Calculated properties

Compound; Symmetry; System; Functional; Remark; ΔE_overall per atom removed [eV]
β-ZrF4(-111); -; reaction Zr* + 4 F* + 2 SiBr4(g) → Zr vacancy + ZrF2Br2(g) + 2 SiFBr3(g) at a top Zr atom (originally bonded to 6 F), 1.80 nm² cell; HSE06-D3(BJ)//r2SCAN+rVV10; r2SCAN+rVV10 missed its lab check on which materials etch; 1.85
α-AlF3(01-12) with an added AlF3 monomer; -; reaction Al* + 3 F* + 3 SiI4(g) → AlI3(g) + 3 SiFI3(g) at the added Al atom (originally bonded to 5 F), 1.92 nm² surface cell; r2SCAN+rVV10; this method missed its lab check on which materials etch; 2.75
(100) crystal plane of beta-phase ZrF4, as a surface; -; reaction Zr* + 4 F* + 3 Al(CH3)3(g) → Zr vacancy + ZrF(CH3)3(g) + 3 AlF(CH3)2(g) at a top Zr atom (originally bonded to 6 F), 1.54 nm² surface cell; ωB97M-V//r2SCAN+rVV10; r2SCAN+rVV10 missed its lab check on which materials etch; 4.43
amorphous HfO2 with 6.7 F per nm²; -; reaction Hf* + 4 F* + 3 SiI4(g) → Hf vacancy + HfFI3(g) + 3 SiFI3(g) at a top Hf atom (originally bonded to 5 F and 1 O), 1.19 nm² cell; HSE06-D3(BJ)//r2SCAN+rVV10; "r2SCAN+rVV10 missed its lab check on which materials etch; one patch of a glass that a learned potential made; the surface is metastable, as it has a lower form"; 3.51
fluorinated β-Ga2O3(010) with 11.6 F/nm²; -; reaction Ga* + 3 F* + 2 HCl(g) → Ga vacancy + GaFCl2(g) + 2 HF(g) at a top Ga atom (originally bonded to 3 F and 2 O), 1.37 nm² surface cell; RPBE//r2SCAN+rVV10; "r2SCAN+rVV10 missed its lab check on which materials etch; the surface is metastable, as it has a lower form"; 1.45
fluorinated α-phase Al2O3(0001) with 10.2 F per square nanometre; -; reaction Al* + 3 F* + 2 Ga(NMe2)3(g) → Al vacancy + AlF(NMe2)2(g) + 2 GaF(NMe2)2(g) at a top Al atom (originally bonded to 3 F and 3 O), rebuilt surface geometry, in-plane cell area 1.37 nm²; r2SCAN+rVV10; "this method missed its lab check on which materials etch; the starting site has a lower form; the surface has many rebuilt forms, and lower ones may exist"; 5.27
solid HfF4; C2/c; etch reaction HfF4(s) + CO(g) → HfF4(CO)(g); HSE06-D3(BJ)//r2SCAN+rVV10; only r2SCAN+rVV10 has a lab check's verdict; 2.07
(10-14) surface of NiCl2 with one extra NiCl2 unit; -; reaction Ni* + 2 Cl* + 2 CO(g) → NiCl2(CO)2(g) at the added Ni atom (originally bonded to 4 Cl), 1.44 nm² surface cell; ωB97M-V//r2SCAN+rVV10; not checked against measurements; 0.37
solid ScF3; Pm-3m; etch reaction ScF3(s) + 2 pyridine(g) → ScF3(py)2(g) (py = pyridine); ωB97M-V//r2SCAN+rVV10; only r2SCAN+rVV10 has a lab check's verdict; 1.10
bare wurtzite ZnO(10-10); -; reaction Zn* + 2 CH3SH(g) → Zn vacancy holding 2 H + Zn(SCH3)2(g) at a top Zn atom (originally bonded to 3 O), 1.34 nm² cell; ωB97M-V//r2SCAN+rVV10; r2SCAN+rVV10 missed its lab check on which materials etch; -0.24
solid LaF3; P-3c1; etch reaction LaF3(s) + 3 CH4(g) → La(CH3)3(g) + 3 HF(g); r2SCAN+rVV10; -; 13.15
solid In2O3; Ia-3; etch reaction 1/2 In2O3(s) + 3 Htfac(g) → In(tfac)3(g) + 1.5 H2O(g) (tfac = trifluoroacetylacetonate); rev-vdW-DF2//r2SCAN+rVV10; only r2SCAN+rVV10 has a lab check's verdict; 0.04
BaF2 (111) surface; -; reaction Ba* + 2 F* + Hacac(g) → Ba vacancy + BaF(acac)(g) + HF(g) at a top Ba atom (originally bonded to 7 F), 1.48 nm² surface cell; rev-vdW-DF2//r2SCAN+rVV10; r2SCAN+rVV10 missed its lab check on which materials etch; 5.29
solid CoCl2; R-3m; etch reaction CoCl2(s) + 2 HBr(g) → CoBr2(g) + 2 HCl(g); HSE06-D3(BJ)//r2SCAN+rVV10; only r2SCAN+rVV10 has a lab check's verdict; 2.06
bare rutile-phase SnO2(110) slab; -; reaction Sn* + 4 HCOOH(g) → Sn vacancy holding 4 H + Sn(HCOO)4(g) at a top Sn atom (originally bonded to 5 O), 1.29 nm² surface cell; ωB97M-V//r2SCAN+rVV10; "r2SCAN+rVV10 missed its lab check on which materials etch; sensitive to the slab's thickness; the last uptake includes an O atom's return to its site"; -1.94
InF3 (01-12) surface; -; reaction In* + 3 F* + 3 Hhfac(g) → In vacancy + In(hfac)3(g) + 3 HF(g) at a top In atom (originally bonded to 6 F), 1.17 nm² surface cell; HSE06-D3(BJ)//r2SCAN+rVV10; r2SCAN+rVV10 missed its lab check on which materials etch; 2.96
GaF3(01-12) slab at its fivefold-coordinated site; -; reaction Ga* + 3 F* + 3 HCl(g) → Ga vacancy + GaCl3(g) + 3 HF(g) at a top Ga atom (originally bonded to 5 F), 2.01 nm² surface cell; r2SCAN+rVV10; this method missed its lab check on which materials etch; 3.61
solid YF3; Pnma; etch reaction YF3(s) + 2 H(Me2amd)(g) → YF(Me2amd)2(g) + 2 HF(g) (Me2amd = N,N'-dimethylacetamidinate); HSE06-D3(BJ)//r2SCAN+rVV10; only r2SCAN+rVV10 has a lab check's verdict; 4.79
bulk CdF2; Fm-3m; etch reaction CdF2(s) + Hhfac(g) → CdF(hfac)(g) + HF(g); ωB97M-V//r2SCAN+rVV10; only r2SCAN+rVV10 has a lab check's verdict; 2.70
(110) surface of ZnF2 with one extra ZnF2 unit; -; reaction Zn* + 2 F* + 2 HCl(g) → ZnCl2(g) + 2 HF(g) at the added Zn atom (originally bonded to 5 F), 1.65 nm² surface cell; r2SCAN+rVV10; this method missed its lab check on which materials etch; 1.25